Computed values

With GGA-PBEsol, we obtain for Ni2AuSe3 [P-3m1] a mean density of states in a window of roughly ±0.4 eV centred on EF of 0.401 states/eV per atom. Calculations on the (11-20) Sr2PtAl surface [R3m] (8.7 Å film) with HSE (remark: doubtful: it includes the strain energy of another functional's geometry) yield a surface energy σ of 0.63 J/m2. With DFT-LDA, we obtain for ScZrRuIn [P4mm] a calculated Eg of 0.00 eV. With HSE, we obtain for Co2Ni2PdPt5Cu6 [P1] a calculated Eg of 0.00 eV.